r2SCAN+SOC gives the Pt3Cu4 (100) surface [I4/mmm, no. 139] (5.5 Å slab) (remark: doubtful: it includes the strain energy of another functional's geometry) a surface energy of 1.87 J/m².
r2SCAN gives the (110) surface of Nb4N5 [I4/m] (9.7 Å film) a surface energy of 2.33 J/m².